Li2VHO2 (P-3m1, #164) | r2SCAN | largest local moment: 1.40 μ_B | spontaneous magnetization: 0.00 T | min(E_non-FM) − EFM: -78 meV per magnetic atom